Simulation summary

Within r²SCAN, InSn (P-3m1, no. 164) (2 + 2 superlattice) (remark: doubtful: the k-mesh, or the interpolation on it, may be too coarse) is found to have a ⟨dNN⟩ of 3.344 Å, an a of 3.366 Å and a lattice constant c of 10.92 Å.
Within r²SCAN, CoNiAu2Cu2In2 (Pmmm, no. 47) (2 + 2 superlattice) (remark: not the ground state; doubtful: differences from other cells or methods may come from unequal k-meshes, smearings or other settings) is found to have a ⟨dNN⟩ of 2.712 Å, an a of 4.086 Å, a lattice parameter b of 4.088 Å, a lattice constant c of 14.46 Å, a mean separation ⟨d⟩ between nickel and its 14 closest neighbors of 2.883 Å and a mean separation ⟨d⟩ between cobalt and its 14 closest neighbors of 2.919 Å.
Within HSE06, beta-cristobalite-type GeO2 (I-42d) (remark: doubtful: two programs disagree under PBEsol) is found to have a ⟨dNN⟩ of 1.737 Å, an a of 5.119 Å and a mean separation ⟨d⟩ between germanium and its 4 closest neighbors of 1.737 Å.
Within r²SCAN, In2SeS (P4/nmm) (4 + 4 superlattice) (remark: doubtful: the k-mesh, or the interpolation on it, may be too coarse) is found to have a ⟨dNN⟩ of 2.775 Å, an a of 4.133 Å and a lattice constant c of 22.44 Å.
TaNbAu8Ag2 (P4/mmm, no. 123) (2 + 2 superlattice) was studied in r²SCAN (remark: doubtful: differences from other cells or methods may come from unequal k-meshes, smearings or other settings), where its ⟨dNN⟩ equals 2.878 Å, its a equals 2.933 Å, its lattice constant c equals 48.72 Å, its mean separation ⟨d⟩ between niobium and its 12 closest neighbors equals 2.892 Å and its mean separation ⟨d⟩ between tantalum and its 12 closest neighbors equals 2.883 Å.